First-principles data

Q: What does PBEsol give for Sb_{Al} in AlCo2Si2 (P-3m1, no. 164) (sublattice concentration 1/6)?
A: The density of states within about 0.4 eV of the Fermi level is 0.281 states/eV per atom.